Computed values

Crystal & Symmetry & System & Functional & Remark & Result \\
\hline
diamond cubic Si & Fd-3m & Ge on Si's site next to interstitial C, charge 0 & DFT (r2SCAN) & such values missed their lab check; one k-point can split like atoms by about 0.3 eV; the frozen core may make Si's shifts 10 to 20% too large & initial-state Si 2p core-level binding energy shift relative to the pristine crystal for an atom 4.0 Å from the defect center 0.20 eV; Si 2p binding-energy shift from the defect-free crystal in the initial-state approximation (average of 2 atoms 4.5 Å from the defect center) -0.10 eV; Si 2p binding-energy shift from the defect-free crystal in the initial-state approximation (average of 2 atoms 4.8 Å from the defect center) -0.21 eV; initial-state Si 2p core-level binding energy shift relative to the pristine crystal for an atom 5.5 Å from the defect center 0.17 eV \\
perovskite BiScO3 & - & stress-free, space group R3c, pseudocubic axes a ≤ b ≤ c & PBEsol on r2SCAN+rVV10 geometries & not checked against measurements & avg. Bi Born effective charge (BEC, aa component) 4.58 e; average Born effective charge of Bi along the b axis 4.58 e; average Born effective charge of Bi along the c axis 4.58 e; avg. Sc Born effective charge (BEC, aa component) 3.97 e; average Born effective charge of Sc along the b axis 3.97 e; average Born effective charge of Sc along the c axis 3.97 e \\
a-SiO2 (4.1 OH/nm²) & - & reaction O-H* + Ru(EtCp)2 → O-Ru(EtCp)* + EtCpH (Ru(EtCp)2 = bis(ethylcyclopentadienyl)ruthenium) at a full inhibitor layer of (3-aminopropyl)triethoxysilane (bound by APTES + H* → SiC7H18NO2* + C2H6O; 1.4 per nm²), in-plane cell area 1.45 nm² & optB88-vdW//r2SCAN+rVV10 & not checked against measurements; one patch of a glass that a learned potential made; the separated products may be too high; the slab has a lower form & ΔE, separated reactants → separated products 1.55 eV \\
monoclinic hafnium oxide & P21/c, #14 & Ir_{Hf}, total spin moment of 3 μB in the +2 charge state and 2 μB in the +1 charge state, with a metastable structure in the +1 charge state & hybrid DFT (HSE06) & the spin is unsure; such values missed their lab check & reorganization energy in charge state +2, from the optimized geometry of charge state +1 0.77 eV; Huang–Rhys S of the final charge state +2 after a vertical transition at the geometry of charge state +1 19; 1D effective phonon energy ħΩ, charge +2, +2/+1 CCD 30 meV; reorganization energy in charge state +1, from the optimized geometry of charge state +2 0.85 eV; Huang–Rhys S of the final charge state +1 after a vertical transition at the geometry of charge state +2 22; 1D effective phonon energy ħΩ, charge +1, +2/+1 CCD 30 meV \\
dissociation of adsorbed CCC(CH3)CO into adsorbed CCC(CH2)CO and H on Ru(10-15) & - & - & rev-vdW-DF2 & - & breaking C-H bond distance at the TS 1.49 Å; transition-state imaginary-mode wavenumber with immobile slab atoms, sign dropped 854 cm-1; net QTAIM charge on the adsorbate in the transition state -1.38 e; zero-point energy correction to the forward activation energy -0.17 eV \\
zirconium nitride (ZrN) & Fm-3m, #225 & Ta_{i} & DFT (r2SCAN) & not checked against measurements & E_sol(Ta) vs. bulk Ta 10.74 eV \\
the reaction cyclo[CH2CH2CH2CH2CH2]* → cyclo[CH2CH2CH2CH2CH]* + H* on Mo(111) & - & - & rev-vdW-DF2 & - & breaking C-H bond distance at the TS 1.50 Å; transition-state imaginary-mode wavenumber with immobile slab atoms, sign dropped 779 cm-1; net QTAIM charge on the adsorbate in the transition state -0.35 e; zero-point energy correction to the forward activation energy -0.15 eV \\
amorphous InGaZnO_x (In/Ga/Zn molar ratio 4/1/1) & - & O atom (bonded to 4 In; 2.59 Å from the defect) at an O vacancy holding one H (charge +1; as H on metal; the missing O was bonded to 3 In and 1 Ga; nearest metals In at 2.2 Å, In at 2.2 Å, In at 2.3 Å, Ga at 2.4 Å and In at 3.1 Å) & DFT (r2SCAN) & such values missed their lab check; a learned potential made the glass; the sign means little, as η is near 1 & oxygen-17 quadrupolar coupling C_Q 2.92 MHz; quadrupolar asymmetry 0.92 \\